Calculated properties

| formula | case | method | remark | binding energy of the W 4f7/2 photoemission line (zero at the Fermi level, calibrated using one measured line) [eV] | W 4f7/2 core-level shift with respect to the substrate line [eV] |
|---|---|---|---|---|---|
| bare W(110) surface | surface W atom (bonded to 10 W, and to Cl and W of the adsorbate; 0.1 Å above the adsorbate-free surface's top heavy atom; one of 4 alike) beside reacted WCl6 (split into Cl4W (on W) and 2 × Cl (on W)), coverage 0.88 per nm² | RPBE ΔSCF on r²SCAN+rVV10 geometries | its lab check passed, but had no case like this; other products may be lower | 31.38 | -0.01 |